Computed values

α-aluminum oxide, Zrᵢ migration, path: the lowest for long-range travel along one line, charge +2 / PBEsol (remark: a rival form or path lies close; not checked against measurements) / migration volume (positive if pressure raises the barrier) 1.7 Å³ / slope of the migration barrier with tensile biaxial strain in the (001) plane -55 meV/% / slope of the migration barrier with tensile strain under uniaxial stress along [100] (minimum over orientations) -66 meV/% / slope of the migration barrier with tensile strain under uniaxial stress along [100] (maximum over orientations) 9 meV/%
baddeleyite (zirconium dioxide), Cl dopant on an O site paired with an interstitial F atom, charge 0, on the O site with 3 Zr at 2.05 to 2.16 Å / r²SCAN (remark: such values missed their lab check, which had only other elements) / initial-state Zr 3d binding-energy shift from the perfect crystal (one atom 4.7 Å from the defect's centre) 0.19 eV
Mo(110), with half a layer of O in threefold hollows (2×1), C atom (bonded to 3 H and N; one of 6 alike) of intact adsorbed ZrCp(NMe2)3, coverage 0.89 per nm² / PBEsol ΔSCF on r²SCAN+rVV10 geometries (remark: its lab check passed, but had no case like this; at best metastable, as a reacted form is lower) / core-level C 1s binding energy (from the Fermi level, calibrated to one measured line) 285.18 eV
H_i in an a-Al₂O₃ stack between TiN(001) electrodes with 5.2 O/nm² in excess, 2.5 Å from the electrode's outer plane at interface 1, 8.6×10¹³ per cm² / r²SCAN (remark: one site in one model; not checked against measurements) / formation energy at the electrode's Fermi level (against H2 molecules) -0.16 eV
non-crystalline In–Ga–Zn oxide with [In]:[Ga]:[Zn] = 3:1:1, In atom (bonded to 5 O and 1 H; to 5 O without the defect; 1.99 Å from the defect) at an O vacancy holding two H (charge +2; as one H on metal and a hydroxyl; the missing O was bonded to 3 In; nearest metals In at 1.8 Å, In at 2.5 Å, In at 2.7 Å, Zn at 3.3 Å and In at 3.5 Å) / r²SCAN (remark: such values missed their lab check, which had only other elements; a learned potential made the glass) / quadrupole coupling C_Q of ¹¹⁵In 202 MHz / field-gradient asymmetry η 0.45
adsorbed acetylacetonato complex Rh(C₂H₄)₂(acac) on Rh(111), acac: acetylacetonate / detailed balance with unit sticking on rev-vdW-DF2 (remark: this method missed its lab check on binding energies) / log10 of the desorption rate constant in s⁻¹ (200 °C) -6.2 / log10 of the desorption rate constant in s⁻¹ (300 °C) -1.6 / log10 of the desorption rate constant in s⁻¹ (400 °C) 1.6
a-InGaZnO₄ obtained at a quenching rate of 3 K ps⁻¹, Ga atom (with a share of the trapped electrons; neighbours O at 1.86, 1.91 and 1.93 Å; nearest metal In at 2.80 Å; 1.83 Å from the defect) at an O vacancy holding one H (charge -1; as H on metal; the missing O was bonded to 1 In, 1 Ga and 1 Zn; nearest metals In at 1.7 Å, Ga at 1.8 Å, Zn at 2.1 Å, Zn at 2.8 Å and Ga at 3.1 Å) / r²SCAN (remark: not checked against measurements; a learned potential made the glass; metals trap two of the electrons, and in HSE06 such forms are almost never as stable as charge +1; without the cell's charged background, about 0.2 eV higher per unit of positive charge; with the core hole its sign may differ) / initial-state Ga 1s binding-energy shift (relative to its element's mean in the defect-free film) 0.31 eV / initial-state Ga 1s binding-energy shift (relative to the same atom without the defect) 0.11 eV
methylated a-SiO₂ representing SiOCH, with surface densities of 2.8 nm⁻² for Si-CH₃ and 1.4 nm⁻² for OH, reaction FC6H4NH2 → C6H5FN* + H* (by N-H scission, opening one of the surface's Si-O bonds), 1.45 nm² cell / r²SCAN+rVV10 (remark: this method missed its lab check on barriers; one patch of a glass that a learned potential made; the slab may have a lower form) / activation barrier (from the adsorbed state) 1.49 eV / transition-state energy (relative to the separated reactants) 0.55 eV
CH₄* → CH₃* + H* on Si-terminated TiSi(210) (b < c < a) / RPBE//rev-vdW-DF2 (remark: not checked against measurements) / reaction energy (each species adsorbed separately) 0.74 eV
amorphous HfO2 on amorphous Al2O3, Hf atom (bonded to 6 O at 1.98 to 2.65 Å and 1 Al at 2.90 Å; 1.8 Å from the defect's centre; 0.3 Å into the amorphous HfO2 from the interface) at an O vacancy (charge 0; 0.5 Å into the amorphous Al2O3 from the interface) in a stack / PBEsol ΔSCF on HSE06 geometries (remark: atoms' shifts narrowly missed their lab check; one small model of the interface; the frozen core made Hf's shifts 21% too large in test molecules) / core-level Hf 4f binding-energy shift (relative to the same atom without the defect) -0.46 eV / initial-state part of the Hf 4f shift (relative to the same atom without the defect) -0.17 eV / final-state (screening) part of the Hf 4f shift (relative to the same atom without the defect) -0.29 eV
gaseous IrH, name: iridium monohydride / binary-encounter-Bethe (BEB) theory on Hartree-Fock orbitals with an ωB97M-V threshold (remark: not checked against measurements; Hartree-Fock's electronic state may differ from DFT's) / total electron-impact ionization cross section at 70 eV 7.48 Å² / total electron-impact ionization cross section at 100 eV 7.15 Å² / total electron-impact ionization cross section at 200 eV 5.64 Å² / total electron-impact ionization cross section at 500 eV 3.32 Å² / total electron-impact ionization cross section at 1000 eV 2.02 Å²
BN (F-43m), Cu on B's site / r²SCAN with HSE06 band edges (remark: less sure for a partly filled d or f shell; the host's gap may be too narrow; this method missed its lab check) / transition level above valence band (+1/0) 1.16 eV / transition level below conduction band (+1/0) 4.63 eV / transition level above valence band (0/-1) 2.33 eV / transition level below conduction band (0/-1) 3.46 eV / transition level above valence band (-1/-2) 3.84 eV / transition level below conduction band (-1/-2) 1.95 eV